Computed values

Formula  Space group  Case  Method  Remark  Result
isolated Pb atom on substrate-free 1H-TaS2 single layer with a through-thickness S divacancy, one S atom missing from each face at the same lateral site  -  where the atom settles on the sheet  rev-vdW-DF2  -  Bader effective charge of Pb, positive for electron loss 0.62 e; Hirshfeld moment on Pb 0.00 μ_B; total magnetic moment 0 μ_B; r_min(Pb–Ta) 3.19 Å
third transition state in the aqueous cleavage of the Si-N bond of Si(NHSiH3)3-NH2 (a cluster model of silicon nitride) by HF with HCl  -  3 further explicit waters, etchant at 1 mol/L, its parts already together, associative path; at this point: Si-N breaks  ωB97M-V/SMD//B3LYP-D4  -  Si(central)–N(leaving) Wiberg index 0.11; intrinsic atomic orbital (IAO) charge on the Si center 1.83 e; q_IAO(leaving N) -0.85 e
originally adsorbate-free amorphous HfO2 following oxygen-to-fluorine exchange (7.5 O removed per nm², 2 F added per O removed)  -  removal of one surface atom as HfF4(g), lateral cell area of 1.20 nm²  r2SCAN+rVV10  not checked against measurements; a rebuilt layer, which a real surface needn't reach; an upper bound; one patch of a glass that a learned potential made; the slab may be too thin  energy required for removal at the least strongly held site found, any ligands being taken from the surface 3.69 eV
Pb2BiAuTe2S3  Pmmn  r2SCAN structure, axes a < c < b  r2SCAN with spin–orbit coupling  without dispersion, so weakly bound layers or chains may lie too far apart  ballistic conductance per unit area across the (001) plane 0.00656 ×10¹⁵ S/m²; ballistic conductance per unit area across the (100) plane 0.107 ×10¹⁵ S/m²; ballistic conductance per unit area across the (010) plane 0.0908 ×10¹⁵ S/m²; ballistic conductance per unit area across the (110) plane 0.111 ×10¹⁵ S/m²; ballistic conductance per unit area across the (101) plane 0.0982 ×10¹⁵ S/m²; ballistic conductance per unit area across the (011) plane 0.0564 ×10¹⁵ S/m²
α-quartz silicon dioxide  P3221  Ga-H pair (Ga_{Si}–H_{i}), charge +1, spin 1/2, about C1 symmetry, nucleus: Ga with 4 O at 1.74 to 1.92 Å, part of the defect, 1.91 Å from the atom with the most spin  HSE06  HSE06, which gave the structure, may spread the hole too far; the isotropic part lacks core polarization  principal value of A(⁶⁹Ga) closest to zero -83.1 MHz; intermediate-magnitude principal value of the ⁶⁹Ga hyperfine tensor -86.7 MHz; ⁶⁹Ga A-tensor eigenvalue of largest magnitude -88.7 MHz
(Zn, Ge)-codoped w-AlN with Zn on 8.33% and Ge on 8.33% of cation sites  -  relaxed lattice parameters and positions (zero stress), one Al40Zn4Ge4N48 SQS, no configurational averaging  r²SCAN  -  ε⊥(0) relative to c at fixed strain 8.22; static dielectric constant along c at fixed strain 9.64
substitutional N on the O site in amorphous In-Zn-O (In:Zn = 1:5)  -  O site originally coordinated by four Zn atoms at 1.95, 1.96, 1.96 and 2.01 Å  HISS  a learned potential made the glass; not checked against measurements, and a related check on crystals missed; a single hole may be bound too weakly; one site in one model  charge-state transition level (+/0) under the CBM 0.91 eV; charge-state transition level (0/-) under the CBM 1.26 eV; charge-state transition level (+/0) referenced to the VBM 1.95 eV; charge-state transition level (0/-) referenced to the VBM 1.60 eV
isolated Fe⁰–Au⁰ atom pair  -  lowest-lying electronic state obtained  scalar-relativistic r2SCAN  -  highest occupied one-electron energy level at an internuclear separation of 1.4 Å -3.33 eV; highest occupied one-electron energy level at an internuclear separation of 1.5 Å -3.60 eV; highest occupied one-electron energy level at an internuclear separation of 1.6 Å -3.93 eV; highest occupied one-electron energy level at an internuclear separation of 1.8 Å -4.30 eV; highest occupied one-electron energy level at an internuclear separation of 2 Å -4.56 eV; highest occupied one-electron energy level at an internuclear separation of 2.2 Å -4.76 eV
Cl substituting for Al at the coincidence interface of Al-terminated θ-CuAl2(001) with TiN(001)  -  one solute atom per 0.72 nm², with TiN strained 0.3% and 0.3% to fit a 1:4 surface-cell match at 0° rotation  r²SCAN  not checked against measurements; an idealized interface, with no sites tried inside the TiN  free surface segregation energy, bulk CuAl2 substitutional site → CuAl2 fracture surface (negative when surface-bound) -3.22 eV
the aqueous cleavage of the Ga-N bond of Ga(OH)2(H2O)-NHGa(OH)2(H2O) (a cluster model of GaN) by acid hydrolysis with H3O⁺  -  3 further explicit waters, etchant at 1 mol/L, hydrolysis  ωB97M-V/SMD//B3LYP-D4  this method missed its lab check; includes the metal's uptake of water; the metal may hold too few waters; forms with a further bridge, which can be much lower, were left out  ΔGRC relative to isolated reactants (T = 25 °C) -25.3 kJ/mol; Gibbs free energy of activation for Ga–N bond cleavage at 25 °C relative to the separated reactants 39.5 kJ/mol; Gibbs free energy of the product complex relative to the separated reactants at 25 °C -44.0 kJ/mol
the product complex of the gas-phase abstraction ReF6 + SiH3 → ReF5 + SiH3F  -  triplet  ωB97M-V//ωB97X-D3(BJ)  not checked against measurements; strong spin-orbit coupling is left out  ΔH(298 K) relative to separated reactants -331.8 kJ/mol
gas-phase reaction Rh(hfac)(chd) → Rh(hfac) + chd  -  chd: 1,3-cyclohexadiene, hfac: hexafluoroacetylacetonato  r2SCAN-D4//PBE0-D3(BJ)  not checked against measurements; a ground state's spin is unsure  bond dissociation enthalpy at 298 K 345.3 kJ/mol
a-Si3N4 slab terminated by NH2 (4.3 nm⁻²) and NH (4.3 nm⁻²)  -  reaction N-H* + HfCp(NMe2)3 → N-Hf(C5H5)(NMe2)2* + HNMe2 (HfCp(NMe2)3 = (cyclopentadienyl)tris(dimethylamido)hafnium) at a full inhibitor layer of 1,2,4-triazole (bound by triazole + NH2* → C2H2N3* + NH3; 3.4 per nm²), lateral cell area: 1.16 nm²  rev-vdW-DF2//r2SCAN+rVV10  not checked against measurements; an unconfirmed saddle; its edge-sharing tetrahedra may be unusually reactive; one patch of a glass that a learned potential made; the slab has a lower form  saddle-point energy relative to the isolated reactants -0.06 eV; activation barrier relative to the adsorbed state 0.68 eV; ΔE‡ shift of the TS level by the inhibitor (inhibited − uninhibited, best site on each) 0.24 eV
gas-phase dissociation SiMe3(NHMe) → SiMe2(NHMe) + CH3  -  -  PBE0-D3(BJ)//ωB97X-D3(BJ)  not checked against measurements  D_0 3.72 eV
Si vacancy with added 4 H near the interface of SiO2 on Si(001) (model 3)  -  3.4 angstroms inside the silicon from interface 1  HISS  one site in one model; includes a wider rearrangement of the stack; not checked against measurements  binding energy (positive if bound) relative to 4 free H atoms (Fermi level at the CBM of Si) 12.15 eV
pristine ruthenium (0001) substrate  -  C atom (bonded to 2 H, O and C) of intact adsorbed BuOH, adsorbed at an areal density of 0.99/nm²  r2SCAN on r2SCAN+rVV10 geometries  -  ground-state Bader charge of C 0.44 e; final-state Bader charge of C, including the core-hole charge -0.64 e; increase in the adsorbate's Bader electron population with the core hole (an overestimate of the charge transfer) 0.45
aqueous oxidation of the Si-H bond of SiH-H on an edge of a ten-atom cage cut from silicon and capped with H, as on a (100) face (a cluster model of silicon) by HO2⁻  -  reactants plus 3 explicit H2O, etchant conc. 1 M, multistep oxidative route  PBE0-D3(BJ)/SMD//B3LYP-D4  this method missed its lab check; the change with temperature is unreliable  log10(k_Eyring/s⁻¹) per bond at 80 °C with 1 mol/L etchant 2.2
alpha-Al2O3  R-3c  interstitial Ni, charge 0, atom: Al with 5 O at 1.77 to 2.05 Å and 1 Ni at 2.15 Å, 2.2 Å from the defect  PBEsol ΔSCF on r2SCAN geometries  such values missed their lab check, which had only other elements  Al 2p XPS chemical shift relative to the defect-free host -0.48 eV
reaction B(CF3)2(g) + e⁻ → B(CF3)⁻(g) + CF3(g)  -  -  r2SCAN-D4//ωB97X-D3(BJ)  not checked against measurements  thermodynamic threshold energy at 0 K 2.16 eV
clean (100) surface of TiN  -  F atom (in F5Mo; bonded to Mo) of the adsorbed product of the step MoF6 → MoF5* + F*, adsorbed at an areal density of 0.86/nm²  r2SCAN+rVV10  the program warned about the relaxation's electronic state; may be in another magnetic state; the product may have lower forms  length of the F–Mo bond 1.89 Å; perpendicular height above the outermost heavy atom of the adsorbate-free substrate 4.0 Å
ordered Hf0.5Zr0.5O2  P21  substitutional N on the O site, chemically ordered alloy, host site 2a with 2 Zr/1 Hf/1 O coordination, d_avg = 2.21 Å  HSE06  -  distance between N and its nearest neighbor Zr in the -1 charge state 1.99 Å; displacement of N from the lattice site in charge state -1 0.02 Å
amorphous TiO2 with 4.1 OH per nm²  -  reaction O-H* + Hf(NMe2)4 → O-Hf(NMe2)3* + HNMe2 (Hf(NMe2)4 = tetrakis(dimethylamido)hafnium) at a full inhibitor layer of pyridine (bound by pyridine + H* → C5H6N*; 1.4 per nm²), 1.46 nm² cell  rev-vdW-DF2//r2SCAN+rVV10  not checked against measurements; from a constrained structure, not a true saddle; one patch of a glass that a learned potential made; the reference layer relaxed to a lower form  saddle-point energy relative to the isolated reactants -0.85 eV; activation barrier relative to the adsorbed state 0.60 eV; ΔE‡ shift of the TS level by the inhibitor (inhibited − uninhibited, best site on each) 0.92 eV
clean Si(111)-2×2 with adatoms  -  band of the rock of SiH3 bonded to Si (4 modes per cell) at the reacting site after the step Si2H6(g) → SiH3* + SiH3* (at an adatom and the nearest rest atom (bare Si and bare Si)), lateral cell size 1.5 nm²  r2SCAN+rVV10  not checked against measurements; this method's intensities are noisy on Si and Ge, and weak ones by twofold or more; the product may have lower forms  IR band intensity per simulation cell (electric field along the surface normal) 0.1 km/mol
iridium  Fm-3m  P at a substitutional site  RPBE + defect scattering theory  spin-orbit coupling would change it  dilute-limit defect resistivity per at.% 4.99 μΩ cm per at.%